Calculated properties

HISS run on ZrAu2Al2 (P4/nmm, tetragonal) finished: computed Eg = 0.00 eV
r2SCAN run on CsO3Br (R3m), (11-20) surface, 16.1 Å film finished: computed Eg = 4.66 eV
BEEF-vdW run on Cu2In2Sb(110) surface (C2/m, monoclinic), film thickness 10.5 Å finished: computed Eg = 0.00 eV
r2SCAN run on U2Cu4As5 (I4/mmm, tetragonal) finished: computed Eg = 0.00 eV